Q: What does r2SCAN+rVV10 give for a free-standing (011) film of 8 cation layers cut from polar orthorhombic (Pca21) HfO2 (polar axis c, with 3 × (O added as a peroxide) on each face per 37 Å² cell) (remark: not checked against measurements)?
A: The average bond length of 3-fold coordinated O at the negative polar surface is 2.07 Å, the average Bader charge of 3-fold cation-coordinated oxygen at the negatively polarized surface is -1.27 e, the mean bond length of peroxide O bound to 1 cation (at the polarization's negative face) is 2.01 Å, the mean Bader charge of peroxide O bound to 1 cation (at the polarization's negative face) is -0.53 e, the mean bond length of peroxide O bound to 2 cations (at the polarization's negative face) is 2.27 Å and the mean Bader charge of peroxide O bound to 2 cations (at the polarization's negative face) is -0.56 e.

Task: estimate the r2SCAN+rVV10 result for an isolated slab with 3 metal-atom layers built from bulk P42/nmc Hf0.5Zr0.5O2 in the (101) orientation (4 H2O adsorbed on each side of the slab per 45 Å² cell, Hf and Zr on alternating planes, indexed to a 3.6 × 3.6 × 5.2 Å bulk cell) (remark: not checked against measurements; it may have no barrier to the lower form; sensitive to the arrangement of H; only metastable).
Answer: mean d(M–O_3c) on the higher-E_vac face 2.07 Å, average Bader charge of O bonded to 3 cations at the surface with the higher vacuum level -1.29 e, mean d(M–O_4c) on the higher-E_vac face 2.24 Å, average Bader charge of O bonded to 4 cations at the surface with the higher vacuum level -1.33 e, average bond length d of OH with 1 cation neighbor on the higher-vacuum-level side 2.13 Å and mean QTAIM charge of OH bonded to 1 cation at the surface with the higher vacuum energy level -0.70 e

Task: estimate the r2SCAN+rVV10 result for an isolated slab with 8 metal-atom layers built from bulk P42/nmc ZrO2 in the (100) orientation (top and bottom surfaces each with 3 additional O bonded as peroxide per 37 Å² in-plane cell, indices in the 3.6 × 3.6 × 5.2 Å basis) (remark: not checked against measurements; it may have no barrier to the lower form; only metastable).
Answer: average metal–oxygen bond distance for surface O bonded to 3 cations 2.13 Å, average Bader charge of surface O_3c -1.28 e, mean bond length of peroxide O bound to 2 cations (at the surface) 2.24 Å, mean Bader charge of peroxide O bound to 2 cations (at the surface) -0.66 e, mean bond length of peroxide O bound to 3 cations (at the surface) 2.25 Å and mean Bader charge of peroxide O bound to 3 cations (at the surface) -0.74 e